Simulation summary

r2SCAN+rVV10 run on initially bare InP(110), after adsorbing 8.2 HBr per nm², 1.47 nm² cell (remark: a rebuilt layer, which a real surface needn't reach; from a provisional projection) finished: mean ICOHP per H–P bond, added H with 1 P neighbours = -6.57 eV, mean BO(H–P) by ICOBI, added H bonded to 1 P = 0.95